First-principles data

1. Si<sub>0.5</sub>Ge<sub>0.5</sub>(100)(2×1) surface with one hydrogen atom bonded to each end of every dimer, C atom (in C2H6N; bonded to 3 H and N; one of 2 alike) of reacted Sn(NMe2)4 (split into C6H18N3Sn (on Ge) and C2H6N (on Si)), θ = 0.82 nm⁻²: PBEsol ΔSCF on r²SCAN+rVV10 geometries (remark: its lab check passed, but had no case like this; one random arrangement of the alloy; other products may be lower) C 1s BE (vs. E<sub>vac</sub> of the adsorbate-free surface, one-point calibration to experiment) 289.70 eV
2. gaseous Si(SiH3)2⁻, doublet, anion of: bis(silyl)silicon: ωB97X-D3(BJ) zero-point energy 1.332 eV
3. the reaction SiI3N(C(CH3)(NCH3))(CH3)* → SiI2N(C(CH3)(NCH3))(CH3)* + I* on Si-terminated CoSi2(111): r²SCAN+rVV10//rev-vdW-DF2 (remark: not checked against measurements; a lower, chelated state may have been missed) energy of reaction with all species adsorbed separately -2.47 eV
4. bare (0001) surface of β-Si<sub>3</sub>N<sub>4</sub>, band of the N-C stretch of CH3 bonded to N (mixed with the C-C stretch of CH3 bonded to C; skeletal bend at Si bonded to four N; the lower in wavenumber of 2 such; one mode per cell) at the reacting site after the step Hf(NEtMe)4 → Hf(NEtMe)3* + NEtMe*, in-plane cell area of 1.5 nm²: r²SCAN+rVV10 (remark: not checked against measurements; the product may have lower forms) infrared intensity per cell for polarization perpendicular to the surface 0.7 km/mol
5. amorphous form of In<sub>2</sub>O<sub>3</sub>, hydroxyl's O at an O vacancy holding two H (charge +2): r²SCAN ΔSCF (remark: a learned potential made the glass) 1σ spread of the O 1s core-level binding-energy shift over 4 sites 0.44 eV
6. SiGe (F-43m) at a substitutional Bi doping level of 3.7×10²⁰ cm⁻³ (Ge-site dopant fraction x = 1.56%), ordered alloy, periodically repeated neutral dopants, lattice constants fixed at the undoped r2SCAN values, no SOC: HSE06 on r²SCAN geometries (remark: not checked against measurements) Fermi velocity relative to that of the undoped band, corrected for supercell zone folding 1.03, Bloch character of the unfolded band at the Fermi energy 79 %, bismuth admixture in the band at the Fermi energy 6.5 %, band weight on replaced host atom (undoped, at FS) 0.8 %
7. XeF2 adsorbed on a free monolayer of WSe2, coverage 0.66 per nm², intact: ωB97M-V//r²SCAN+rVV10 (remark: not checked against measurements) adsorption energy E<sub>ads</sub> (negative = exothermic) -0.30 eV
8. amorphous form of InGaZnO<sub>4</sub>, Ga atom (bonded to 4 O at 1.86 to 1.90 Å), sample 5, generated by quenching, no defect introduced: HSE06 on r²SCAN geometries (remark: such values missed their lab check; a learned potential made the glass) ⁷¹Ga quadrupolar coupling constant C_Q -12.1 MHz
9. aluminum substituted for one nickel atom 1.4 Å beneath the aluminum-terminated (100) surface of NiAl: r²SCAN+rVV10 on rescaled rev-vdW-DF2 geometries (remark: the same calculation in rev-vdW-DF2 missed its lab check on pure metals; the clean slab may be magnetic) reaction energy for substituting Al for Ni, consuming solid Al and forming ferromagnetic solid Ni 1.76 eV
10. layer of atomic N on the Al-terminated RuAl(100) surface, 9.8 nitrogen atoms per square nanometer: r²SCAN+rVV10 on rescaled rev-vdW-DF2 geometries (remark: the same calculation in rev-vdW-DF2 missed its lab check on pure metals) mean adsorption energy per N atom (N taken from gaseous NH3 minus 3/2 H2, negative if exothermic) 0.16 eV
11. *Si(CH<sub>3</sub>)<sub>2</sub>(OC(CH<sub>3</sub>)(CHC(CH<sub>3</sub>)(O))) → *acac + *Si(CH<sub>3</sub>)<sub>2</sub> step on cobalt (0001), acac: acetylacetonate: optB88-vdW//rev-vdW-DF2 (remark: not checked against measurements) energy of reaction with all species adsorbed separately 0.19 eV
12. adsorbed layer of N atoms on Rh(211), in-plane cell area 1.07 nm²: rev-vdW-DF2 (remark: the surface itself rearranges; lies above a mixture of thinner and denser layers in rev-vdW-DF2) ΔE<sub>f</sub> per adsorbate at 11.2 nm^-2 vs. N<sub>2</sub>(g), mean 0.17 eV